HSE gives CsNaSe (P4/nmm) a calculated electronic band gap of 3.10 eV.